Simulation summary

At the r2SCAN meta-GGA level, a (100)-oriented surface of Ca-Pd-Bi compound CaPd<sub>4</sub>Bi<sub>2</sub> (P4<sub>2</sub>/mnm) (4.0 Å thick) shows a surface energy of 1.0 J/m².
At the TM level, F substituting for O (site 1 of 7) in Al2Ti2GeO9 (C2/m) (1 in 18) shows a net spin moment of the cell of 1 μB and a largest spin moment on one atom of 0.387 μB.
At the HISS level, IPt<sub>6</sub>Te<sub>7</sub> (Cm) (closely spaced dopants) (remark: doubtful: it includes the strain energy of another functional's geometry) shows an interaction energy of the pair (negative for attraction) of -0.258 eV.
At the r2SCAN+D3(BJ) level, substitutional N on the B site in Ta<sub>5</sub>GaB<sub>2</sub> (tantalum gallium boride) (Fmmm) (1-in-8 replacement) shows a substitution energy of 0.5 eV.
At the r2SCAN+SOC level, a (100)-oriented surface of AsGa<sub>3</sub>NSb (Imm2) (11.2 Å thick) (remark: doubtful: it includes the strain energy of another functional's geometry) shows a surface energy of 0.3 J/m².
According to TASK, substitutional B on the Se site (3-fold site) in Chevrel-phase Mo<sub>3</sub>Se<sub>4</sub> (1-in-16 replacement) has a theoretical gap between filled and empty levels of 0.000 eV.
According to DFT (PBEsol), a neutral Cl interstitial in Tl2MnCl2Br4 (I4/mmm) (36-atom cell) (remark: doubtful) has a net spin moment of the cell of 13 μB.
At the HSE06 hybrid DFT level, a (010)-oriented surface of laurionite-type HIOSr (6.3 Å thick) shows an electron affinity of 1.7 eV.
At the PBEsol+U+SOC level, Cs<sub>2</sub>MnI<sub>6</sub> (cesium manganese iodide) (Fm-3m) shows a magnetic moment of 0.4 μB per atom.
At the DFT (PBEsol) level, a neutral vacant vanadium site in Mg-V-Rh compound Mg<sub>3</sub>VRh<sub>4</sub> (P4/mmm) (32-atom host supercell, chemical potentials taken from the elemental phases) shows a formation energy of 2.3 eV.
According to HSE06 hybrid DFT, MnPt<sub>7</sub>Si<sub>2</sub> (manganese platinum silicide) (I4/mmm) (remark: not the ground state; doubtful: it includes the strain energy of another functional's geometry) has a formation energy of -0.8 eV per atom.
According to MACE-MPA-0 (machine-learned potential), the Sc-Zr-Pd compound Sc<sub>4</sub>ZrPd<sub>5</sub> (P4/mmm) has an elastic constant C44 of 39.43 GPa, a Poisson's ratio (Hill average) of 0.370, a longitudinal speed of sound in a polycrystal of 4.450 km/s, a transverse speed of sound in a polycrystal of 2.021 km/s and an elastic Debye temperature of 257.2 K.
According to BEEF-vdW, ordered GaSb<sub>0.875</sub>P<sub>0.125</sub> (P3m1) has an energy of mixing from GaP and GaSb in the P63mc structure of 24.54 meV/atom.
According to mBEEF, the (10-10) surface of Ru2RhAl3 (P-3m1) (18.2 Å film) (remark: doubtful: it includes the strain energy of another functional's geometry) has a surface energy of 2.9 J/m².
According to HSE06 hybrid DFT, Sc3Ir2Sn (P4/mmm) (remark: doubtful: it includes the strain energy of another functional's geometry) has a formation energy of -1.0 eV per atom.
At the r2SCAN meta-GGA level, Ti2Rh4Ni2B (I4/mmm) shows a formation energy of -0.7 eV per atom.
At the r2SCAN+rVV10 level, a neutral vacant S site (site 1 of 3) in ordered W<sub>0.25</sub>Mo<sub>0.75</sub>S<sub>1.5</sub>Te<sub>0.5</sub> (P-6m2) (36-atom host supercell, chemical potentials taken from the elemental phases) shows a formation energy of 3.5 eV.
According to HSE06 hybrid DFT, a (100)-oriented surface of Ni-Ag-Sn compound Ni<sub>2</sub>AgSn (Ama2) (4.4 Å thick) (remark: doubtful: it includes the strain energy of another functional's geometry) has a surface energy of 1.0 J/m².
According to SCAN+rVV10, substitutional As on the Se site in Mg<sub>6</sub>S<sub>5</sub>Se (C2/m) (1-in-6 replacement) has a net spin moment of the cell of 1.001 μB and a largest spin moment on one atom of 0.307 μB.
According to HSE06 hybrid DFT, the (100) surface of Sc6RuCo (I4/mmm) (4.4 Å film) has a density of states within about 0.2 eV of the Fermi level of 0.523 states/eV per atom, a spin polarisation near the Fermi level of 0.22 % and a largest spin moment on one atom of 1.631 μB.
At the OFR2 level, Cu substituting for Mg in MgSnSb2 (I-42d) (1 in 10) (remark: doubtful: it includes the strain energy of another functional's geometry) shows a substitution energy of 1.2 eV.
At the SCAN level, Br<sub>2</sub>Cl<sub>2</sub>LiMnNa (Pm) (remark: doubtful) shows an electron effective mass of 2.13 electron masses.
According to DFT-LDA, substitutional Ge on the Ga site in GaSiTe<sub>4</sub> (I-4) (1-in-8 replacement) (remark: doubtful: it includes the strain energy of another functional's geometry) has a substitution energy of 0.7 eV.
According to BEEF-vdW, the Pd-Au-Ag compound PdAu<sub>4</sub>Ag<sub>3</sub> (I4/mmm) (remark: doubtful: it includes the strain energy of another functional's geometry) has a formation energy of -0.1 eV per atom.